formula, space group, method, remark, alloy formation enthalpy from the P21/c parent compounds SiP2O7 and SiAs2O7 [meV/atom]
Si2As3PO14, "P1, No. 1", r2SCAN, doubtful: it includes the strain energy of another functional's geometry, 7.126